Simulation summary

silyl-transfer reaction MoOCl4 + SiHCl3 → MoO(SiCl3)Cl3 + HCl in the gas phase
functional: ωB97X-D3(BJ)
distance between the newly bonded Mo and Si atoms in the first product: 2.57 Å
Mayer bond order of the first product's new molybdenum–silicon bond: 0.84
charge on Mo in the first product from Hirshfeld population analysis: 0.70 e
newly formed H–Cl bond distance in product 2: 1.28 Å
second-product Mayer bond order for the newly created H–Cl bond: 0.99